Calculated properties

Calculations on interstitial hydrogen close to the interface of SiO2 with the (001) face of silicon (model 3) (distance to interface 1 = 5.6 Å, in a-SiO2, CN(O) = 1 at q = +1, CN(Si) = 1 at q = -1) with r2SCAN meta-GGA (remark: one site in one model; its depth differs with its charge; the same calculation in HSE06 missed its lab check) yield a thermodynamic transition level ε(+1/-1) relative to the Si valence band maximum of 0.64 eV.
With r2SCAN meta-GGA, we obtain for a Si vacancy near the interface of Si3N4 on Si(001) (1.1 Å into the Si from interface 2, at a site bonded to 2 N + 2 Si) (remark: one site in one model; a metastable level in HSE06; includes a wider rearrangement of the stack; the same calculation in HSE06 missed its lab check) a thermodynamic transition level ε(0/-1) relative to the Si valence band maximum of 0.21 eV.
Calculations on a Si dangling bond with three Si back-bonds in the near-interface region of Si(001) covered by HfO2 (0.7 Å deep in Si, interface 2, bottom Si(001)/HfO2 interface) with HISS (remark: one site in one model; the same calculation in HSE06 failed its lab check) yield a thermodynamic transition level ε(+1/0) relative to the Si valence band maximum of 0.03 eV and a thermodynamic transition level ε(0/-1) relative to the Si valence band maximum of 0.30 eV.
With r2SCAN meta-GGA, we obtain for a near-interface dangling-bond defect on a Si atom bonded to three other Si atoms, in La-doped HfO2/SiO2 on (001) silicon (distance from interface 1 0.7 Å, within Si, upper (001) face adjoining SiO2) (remark: one site in one model; the same calculation in HSE06 failed its lab check) a thermodynamic transition level ε(0/-1) relative to the Si valence band maximum of 0.62 eV.
Calculations on V_O near the Si4O5N2/Si(001) interface (layer: amorphous Si4O5N2, distance from interface 1: 0.6 Å, bonded atoms: 2 Si) with r2SCAN meta-GGA (remark: one site in one model; one charge is only metastable; the same calculation in HSE06 missed its lab check) yield a thermodynamic transition level ε(+2/+1) relative to the Si valence band maximum of -0.43 eV, a thermodynamic transition level ε(+2/0) relative to the Si valence band maximum of -0.63 eV, a thermodynamic transition level ε(+1/0) relative to the Si valence band maximum of -0.83 eV, a thermodynamic transition level ε(0/-1) relative to the Si valence band maximum of 1.30 eV and a thermodynamic transition level ε(-1/-2) relative to the Si valence band maximum of 1.60 eV.